Simulation summary

Formula; Space group; Functional; Polycrystalline transverse sound velocity [km s⁻¹]; θ_D from the mean sound velocity [K]
RbHgBr3; C2/m; GGA-PBEsol; 0.943; 94.99
ZrTiSiGeTe2; Pmm2; GGA-PBEsol; 2.798; 340.2
Rh4Ni3PtGe4; P-43m; PET-OMat-S (machine-learned potential); 2.354; 318.1
TaV4Si; Cmmm; PET-OMat-S (machine-learned potential); 2.262; 314.8
HfSnGe2O8; Cmmm; GGA-PBEsol; 3.882; 581.3
Cd4ZnHgSe5Te; Cm; Stillinger-Weber (force field); 2.112; 231.3
CoIrAl2O8; Immm; MACE-MPA-0 (machine-learned potential); 3.431; 533.1
RhPd6Pt2; Immm; PET-OMat-S (machine-learned potential); 1.962; 265.7
Cu4ZnCdPb2Te8; Amm2; PET-OMat-S (machine-learned potential); 1.472; 156.9
Co4P4Te3Se; Pc; GGA-PBEsol; 3.717; 487.1
Cu4SnPb7; P-43m; PET-OMat-S (machine-learned potential); 1.117; 127.4
Zr4Pd3PtGe4; Pm; MACE-MPA-0 (machine-learned potential); 2.856; 366.3
Cd4Zr3ScBi4; I-42m; MACE-MPA-0 (machine-learned potential); 1.355; 153.9
MgInSiN3; Cc; GGA-PBEsol; 4.171; 603.2
MgBe3C4N8; I222; PET-OMat-S (machine-learned potential); 3.910; 597.0
PdNiCu2; R-3m; GGA-PBEsol; 2.738; 398.7
CdHg4Se2S3; C2; PET-OMAD-S (machine-learned potential); 1.393; 157.0
Ti2NbWCu2; P4mm; r²SCAN; 2.412; 327.7
Pb2SiGeO6; Fm-3m; AM05; 3.633; 544.9
Ta3Mo3Si8; Amm2; MACE-MPA-0 (machine-learned potential); 3.949; 537.2
Y6Cu6In2Ge; C2/m; PET-OMAD-S (machine-learned potential); 2.023; 249.0
Ti5NbC2; Pm; PET-MAD-S 1.6 (machine-learned potential); 3.323; 454.1
Nb4VW3; Cmmm; r²SCAN; 1.821; 241.7
Ru3Co4Rh; Pmm2; MACE-MPA-0 (machine-learned potential); 3.342; 477.9
Mg2Zn8Se2TeS7; Pm; SevenNet-l3i5 (machine-learned potential); 2.354; 279.0
La2Fe4AsPN2; Amm2; r²SCAN; 3.273; 435.4
Pb3S2Te; C2/c; GGA-PBEsol; 1.859; 202.4
Ru2AlGa3; C2; PET-OMat-S+D3(BJ) (machine-learned potential); 3.155; 435.8
Ru6CuRhAl16; C2/m; MACE-MPA-0 (machine-learned potential); 3.542; 490.1
NiRhAl4; P4/mmm; r²SCAN; 3.164; 422.0
Nb6CoRh; Pm-3; MACE-MPA-0 (machine-learned potential); 3.005; 391.4
Y4SiPTeSe; P2/m; HSE; 3.106; 349.2